SCAN0 gives cubic PbSrGe2O6 [Fm-3m, No. 225] (under uniaxial strain of +1.5% in the [111] direction, other dimensions fixed) a calculated minimum vertical band gap of 2.758 eV. B1WC gives monoclinic Se2F [C2/m, No. 12] a calculated minimum vertical band gap of 1.201 eV. LDA predicts that trigonal SnHf2SSe5 [P3m1, No. 156] (biaxially strained by +2% in the (0001) plane) has a calculated minimum vertical band gap of 1.050 eV. HSE06 gives orthorhombic Sc4P2SbAsO16 [Immm, No. 71] (-1.2% strain applied along the [010] axis) a calculated minimum vertical band gap of 2.705 eV and a median energy of optical excitations of 10.80 eV.